{"compound": "a-InGaZnO (In:Ga:Zn = 2:1:3)", "system": "O atom (bonded to 2 Ga and 1 Zn at 1.84 to 1.97 Å), quenched structure 4, no defects", "method": "LAK on r²SCAN geometries", "remark": "such values missed their lab check; a learned potential made the glass", "quadrupole coupling C_Q of ¹⁷O [MHz]": 4.42}